formula  symmetry  system  theory  work function [eV]  lab value
Si4 Ta1 W1(100) slab  Cmmm  9.1 Å thick film  vdW-DF-C09  4.21  -
L12 AuAg3(111) slab  Pm-3m  4.8 Å thick film  PBE  4.83  -
Mo1 Nb1(100) slab  Cmmm  6.5 Å thick film  PBE  3.73  -
Al1 Nb1(11-20) slab  P-6m2  5.9 Å thick film  PBEsol  4.00  -
Ag1 Au5  -  (110)-oriented slab, ~8 Å thick ({210} of the parent cubic lattice)  rev-vdW-DF2  5.13  -
Cu3 Pt1(100) slab  P2/m  8.4 Å thick film  r2SCAN  4.87  -
PtSb2  P-3m1  (10-10) surface, 3.5 Å film  PBE  4.75  -
C54 TiSi2(001) slab  -  17.0 Å thick film  PBEsol  3.72  TiSi2 (Fddd): work function 4 eV
TaNbN2  P-6m2  (11-20) surface, 5.9 Å film  PBE  4.20  -
Mn2ZnAl  P4/mmm  (110) surface, 5.7 Å film  LDA  4.19  -
Co1 Fe1 Ni1  -  (001)-oriented slab, approximately 12 Å thick, indexed in the ordered unit cell, with Ru on the outermost Fe sites  PBE  5.19  -
NiAs-type CrTe  P63/mmc  (10-10) surface, 7.1 Å film  PBE  4.47  -
Au1 Pd1  -  (110)-oriented slab, ~10 Å thick ({100} of the parent cubic lattice)  PBE  5.37  -
CuAu-type MgIn(110) slab  -  13.9 Å thick film  LDA  4.12  -
Ge2 La1 Ni2(100) slab  I4/mmm  8.3 Å thick film  AM05  3.62  -
C40 TaSi2  P6222  (0001) surface, 11.0 Å film  LDA  4.31  TaSi2 (P6222): work function 4.71 eV (298 K)